With CCSD(T)//ωB97X-D3(BJ), we obtain for the gas-phase dissociation 1,3-C4H6 → CH2CHCHCH + H (parent molecule: 1,3-butadiene) (remark: not checked against measurements) a BDE at 0 K of 4.76 eV.
Calculations on IrH(CO) → Ir(CO) + H (gas phase) with r2SCAN-D4//ωB97X-D3(BJ) (remark: not checked against measurements; includes a large, rough spin-orbit shift) yield a BDE at 0 K of 2.80 eV.
With PBE0-D3(BJ)//ωB97X-D3(BJ), we obtain for gas-phase NbCl homolysis to Nb and Cl (remark: not checked against measurements) a BDE at 0 K of 4.46 eV.
Calculations on the gas-phase dissociation 4-MeOC6H4NH2 → C7H8NO (SMILES COc1ccc([NH])cc1) + H (parent molecule: 4-methoxyaniline) with PBE0-D3(BJ)//ωB97X-D3(BJ) (remark: not checked against measurements) yield a BDE at 0 K of 3.61 eV.
With ωB97M-V//ωB97X-D3(BJ), we obtain for cleavage of the TaF$_3$–OH bond in gas-phase TaF$_3$(OH) (remark: not checked against measurements) a BDE at 0 K of 4.65 eV.
With ωB97M-V//ωB97X-D3(BJ), we obtain for the gas-phase dissociation WO2(OMe)2 → WO(OMe)2 + O (remark: not checked against measurements) a BDE at 0 K of 6.76 eV.
Calculations on cleavage of the BH$_3$–CO bond in gas-phase BH$_3$(CO) with B2GP-PLYP-D3(BJ)//ωB97X-D3(BJ) (remark: not checked against measurements) yield a BDE at 0 K of 1.02 eV.
With B2GP-PLYP-D3(BJ)//ωB97X-D3(BJ), we obtain for the gas-phase dissociation TeH(OEt) → Te(OEt) + H (remark: not checked against measurements) a BDE at 0 K of 2.53 eV.
Calculations on the gas-phase dissociation GeH3(vinyl) → GeH3 + C2H3 with B2GP-PLYP-D3(BJ)//ωB97X-D3(BJ) (remark: not checked against measurements) yield a BDE at 0 K of 3.67 eV.
Calculations on the gas-phase dissociation SnCp(OH) → Sn(OH) + Cp with CCSD(T)//ωB97X-D3(BJ) (remark: not checked against measurements) yield a BDE at 0 K of 2.75 eV.
With PBE0-D3(BJ)//ωB97X-D3(BJ), we obtain for GaH$_2$(AsH$_3$) → GaH(AsH$_3$) + H (gas phase) (remark: not checked against measurements) a BDE at 0 K of 1.84 eV.
With ωB97M-V//ωB97X-D3(BJ), we obtain for the gas-phase dissociation Ge(hmds) → Ge + hmds (hmds: bis(trimethylsilyl)amido) (remark: not checked against measurements; an atom's spin-orbit lowering may be too small) a BDE at 0 K of 3.74 eV.
With ωB97M-V//ωB97X-D3(BJ), we obtain for C$_5$F$_{12}$ → CF$_3$CF$_2$CF$_2$CF$_2$CF$_2$ + F (gas phase) (parent molecule: perfluoropentane) (remark: not checked against measurements) a BDE at 0 K of 5.31 eV.
With PBE0-D3(BJ)//ωB97X-D3(BJ), we obtain for the gas-phase dissociation Hf(NH2)2(NMe2)2 → Hf(NH2)(NMe2)2 + NH2 (remark: not checked against measurements) a BDE at 0 K of 4.42 eV.
Calculations on the gas-phase dissociation Hf(EtCp)(NMe2)3 → Hf(NMe2)3 + EtCp with r2SCAN-D4//ωB97X-D3(BJ) (remark: not checked against measurements) yield a BDE at 0 K of 4.05 eV.
Calculations on WCl$_5$(AsH$_3$) → WCl$_4$(AsH$_3$) + Cl (gas phase) with PBE0-D3(BJ)//ωB97X-D3(BJ) (remark: not checked against measurements) yield a BDE at 0 K of 2.67 eV.